Computed values

Task: estimate the v2-sregTM result for MgScPd₄Sn₂ [R3̄m].
Answer: electronic density of states near the Fermi level (within about 0.2 eV) 0.437 states/eV per atom

Q: What does HSE06+D3(BJ) give for TaW₂S₃Se₃ [Cm]?
A: The electronic density of states near the Fermi level (within about 0.2 eV) is 0.236 states/eV per atom.

Task: estimate the SG4 result for a (110) slab of Zr₃FeN [Cmcm] (film 12.5 angstroms in thickness).
Answer: electronic density of states near the Fermi level (within about 0.2 eV) 0.759 states/eV per atom

Task: estimate the r2SCAN+D3(BJ)+SOC result for a (010) slab of La₅RuSn₂ [Pbam] (film 6.2 angstroms in thickness).
Answer: electronic density of states near the Fermi level (within about 0.2 eV) 0.885 states/eV per atom

Q: What does LDA give for a sheet of BiTeSe₄ [P2/m] (4L)?
A: The electronic density of states near the Fermi level (within about 0.2 eV) is 0.439 states/eV per atom.

Q: What does r2SCAN+D3(BJ)-ATM give for a (100) slab of Zr₂PdGe₂ [P4/mbm] (film 9.9 angstroms in thickness)?
A: The electronic density of states near the Fermi level (within about 0.2 eV) is 0.649 states/eV per atom.

Task: estimate the MS-PBEl result for a (101) slab of Ca₂Pd₃ [P4/mbm] (film 10.7 angstroms in thickness).
Answer: electronic density of states near the Fermi level (within about 0.2 eV) 0.367 states/eV per atom

Task: estimate the LDA result for a sheet of ZrTi₂Te₆ [P3̄1m] (thickness 1 layer).
Answer: electronic density of states near the Fermi level (within about 0.2 eV) 0.493 states/eV per atom